Task: estimate the DFT-HSE06 result for N_O point defect close to the interface of amorphous HfO₂ on amorphous SiO₂ (layer: amorphous HfO₂, distance from interface 1: 1.3 Å, bonded atoms: 3 Hf) (remark: one site in one model; a metastable level; this method missed its lab check; includes rebonding).
Answer: optical (vertical) transition level ε_opt(0→-1) with respect to the valence band maximum of amorphous HfO₂ 3.34 eV, structural relaxation energy after vertical charging, q = 0 to q = -1 1.38 eV, optical (vertical) transition level ε_opt(-1→0) with respect to the valence band maximum of amorphous HfO₂ 0.58 eV, structural relaxation energy after vertical charging, q = -1 to q = 0 1.38 eV and 1D configuration coordinate offset ΔQ, charge states 0/-1 9.3 amu^½ Å